{"formula": "CdZn2SSe2", "sg": "I-4m2", "case": "on the lattice of MgZn2SSe2", "xc": "GGA-PBEsol", "remark": "doubtful", "low-frequency dielectric constant": 10.1}
{"formula": "Cs4I3Br", "sg": "Im-3m", "xc": "GGA-PBEsol", "low-frequency dielectric constant": 10.1}
{"formula": "HgZn2S3", "sg": "P3m1", "xc": "GGA-PBEsol", "remark": "doubtful", "low-frequency dielectric constant": 12.8}
{"formula": "PbZn2S2Se", "sg": "I-4m2", "xc": "GGA-PBEsol", "remark": "doubtful", "low-frequency dielectric constant": 11.9}
{"formula": "ordered Sc0.25Ga0.5Al0.25N", "sg": "P-42m", "xc": "GGA-PBEsol", "low-frequency dielectric constant": 10.9}
{"formula": "ordered Sr0.5Ca1.5ZnN2", "sg": "Amm2", "xc": "GGA-PBEsol", "remark": "doubtful", "low-frequency dielectric constant": 17.6}
{"formula": "ordered Na1.75Li0.25S", "sg": "P-43m", "xc": "GGA-PBEsol", "low-frequency dielectric constant": 8.0}
{"formula": "ScGaAlN3", "sg": "P3m1", "xc": "GGA-PBEsol", "low-frequency dielectric constant": 38.2}